At the HSE06 level, a Ge monovacancy near the interface between Al2O3 and Ge(001) (4-fold Ge-coordinated site in Ge, 4.7 Å away from interface 1, where the upper Ge(001) face meets Al2O3) (remark: one site in one model) shows a net spin moment, q = -2 of 0.00 Bohr magnetons and a minimum germanium–germanium separation across the vacancy in the -2 charge state of 3.08 angstrom.

At the HSE06 level, Zn on Al's site near the interface of amorphous Al2O3 on amorphous In3GaZn2O8 (0.3 Å into the amorphous Al2O3 from interface 1, at a site bonded to 4 O) (remark: one site in one model) shows a net spin moment, q = +1 of 0.00 Bohr magnetons, a shortest bond length of the Zn atom, to O, charge state +1 of 1.843 angstrom and a net atomic charge on the Zn atom from IAO population analysis, charge state +1 of 1.56 e.

According to HSE06, defect complex of an oxygen vacancy and an added selenium atom near the a-SiO2/a-InGaZnO4 heterointerface (0.8 Å deep in a-InGaZnO4, measured from interface 1) (remark: one site in one model) has a net spin moment, q = +4 of 0.00 Bohr magnetons, a shortest bond length of the Se atom, to O, charge state +4 of 1.755 angstrom and a net atomic charge on the Se atom from IAO population analysis, charge state +4 of 0.96 e.

According to HSE06, an O dangling bond (backed by one Si) with added F near the interface of SiO2 on Si0.75Ge0.25(001) strained to Si (5.4 Å deep in a-SiO2, measured from interface 1) (remark: one site in one model) has a net spin moment, q = 0 of 0.00 Bohr magnetons, a shortest bond length of the F atom, to O, charge state 0 of 1.419 angstrom and a net atomic charge on the F atom from IAO population analysis, charge state 0 of -0.14 e.

According to HSE06, an interfacial N dangling bond backed by three Ga, with F added, in Al2SiO5/GaN(0001) (depth 1.2 Å in the GaN, N-polar (000-1) face against Al2SiO5, interface 2) (remark: one site in one model) has a net spin moment, q = +1 of 1 Bohr magnetons, a shortest bond length of the F atom, to N, charge state +1 of 1.435 angstrom, a net atomic charge on the F atom from IAO population analysis, charge state +1 of -0.20 e and a max. Hirshfeld spin per atom (N, q = +1) of 0.73 Bohr magnetons.

At the HSE06 level, an O vacancy near the interface of HfO2/SiO2 on Si(001) (model 2) (amorphous SiO2 at its second interface with HfO2 (interface 3), 1.6 Å into the SiO2, site with 1 bonds to Hf and 2 to Si) (remark: one site in one model; the defect moves or rebonds away from this site) shows a net spin moment, q = +2 of 0.00 Bohr magnetons and a shortest Si-Hf internuclear distance across the vacancy with the defect in charge state +2 of 3.37 angstrom.

At the HSE06 level, Te on Si's site near the interface of pseudomorphic Si0.75Ge0.25 on Si(001) (2.0 Å from interface 1 into the Si, bonded to 4 Si atoms) (remark: one site in one model) shows a net spin moment, q = 0 of 0.00 Bohr magnetons, a shortest bond length of the Te atom, to Si, charge state 0 of 2.647 angstrom and a net atomic charge on the Te atom from IAO population analysis, charge state 0 of 0.26 e.

According to HSE06, a missing In atom near the HfO2/InAs(001) interface, In-terminated on the InAs side (interface 2: lower cation-terminated InAs(001) against HfO2, depth in InAs: 0.2 Å, nearest neighbors of site: 2 As + 3 O) (remark: one site in one model; the defect moves or rebonds away from this site) has a net spin moment, q = -1 of 0.00 Bohr magnetons and a minimum arsenic–arsenic separation across the vacancy in the -1 charge state of 2.52 angstrom.

At the RPBE-D3(0) on r2SCAN+rVV10 geometries level, one F atom on free-standing graphene with a four-atom hole (one C and its three neighbours) whose 6 rim atoms each carry one H (at its deepest site) shows a net spin magnetic moment μs of 1 Bohr magnetons.

According to HSE06, an As vacancy near the interface of pseudomorphic In0.5Ga0.5P on GaAs(001) (2.1 Å into the GaAs from interface 1, at a site bonded to 4 Ga) (remark: one site in one model) has a net spin moment, q = +2 of 1 Bohr magnetons, a minimum gallium–gallium separation across the vacancy in the +2 charge state of 4.29 angstrom and a max. Hirshfeld spin per atom (Ga, q = +2) of 0.21 Bohr magnetons.

At the HSE06 level, an In vacancy near the interface of pseudomorphic In0.5Ga0.5As on InP(001) (depth 2.2 Å in In0.5Ga0.5As from interface 1, 4 As nearest neighbours) (remark: one site in one model) shows a net spin moment, q = -2 of 1 Bohr magnetons, a minimum arsenic–arsenic separation across the vacancy in the -2 charge state of 3.58 angstrom and a max. Hirshfeld spin per atom (As, q = -2) of 0.23 Bohr magnetons.

At the RPBE-D3(0) on r2SCAN+rVV10 geometries level, one Br atom on free-standing graphene with a divacancy whose 4 rim atoms are replaced by N and O in turn (at the penetration transition state) (remark: bonds of the sheet break open) shows a net spin magnetic moment μs of 0.77 Bohr magnetons.

According to HSE06, an interstitial C defect in the near-interface region of an Al2O3/4H-SiC(0001) stack (1.0 Å into the amorphous Al2O3 from interface 1, the Si face, (0001), of 4H-SiC against Al2O3, bonded to 1 O + 1 Si at charge +2, bonded to 1 Al + 1 H + 1 O + 1 Si at charge -2) (remark: one site in one model) has a net spin moment, q = +1 of 1 Bohr magnetons, a shortest bond length of the C atom, to O, charge state +1 of 1.169 angstrom, a net atomic charge on the C atom from IAO population analysis, charge state +1 of 0.05 e and a max. Hirshfeld spin per atom (C, q = +1) of 0.35 Bohr magnetons.

At the HSE06 level, interstitial O near the interface of amorphous Al2O3 on amorphous InGa3Zn2O8 (0.2 Å into the amorphous InGa3Zn2O8 from interface 1, bonded to 1 O at charge +2, bonded to 2 Ga + 2 Zn at charge -2) (remark: one site in one model) shows a net spin moment, q = +1 of 1 Bohr magnetons, a minimum bond length at the O atom (O–O bond), charge state +1 of 1.296 angstrom, a net atomic charge on the O atom from IAO population analysis, charge state +1 of -0.25 e and a max. Hirshfeld spin per atom (O, q = +1) of 0.46 Bohr magnetons.

According to HSE06, a •N≡Ga3 dangling bond with an added F, near the interface of SiO2 on polar-face Al0.25Ga0.75N (depth 1.1 Å in the Al0.25Ga0.75N, N-polar (000-1) face against SiO2, interface 2) (remark: one site in one model) has a net spin moment, q = 0 of 0.00 Bohr magnetons, a shortest bond length of the F atom, to N, charge state 0 of 1.422 angstrom and a net atomic charge on the F atom from IAO population analysis, charge state 0 of -0.17 e.

At the RPBE-D3(0) on r2SCAN+rVV10 geometries level, a lone F atom on free-standing monolayer h-BN with a hexagonal hole made by removing the six atoms of one ring (at the point of landing) shows a net spin magnetic moment μs of 1 Bohr magnetons.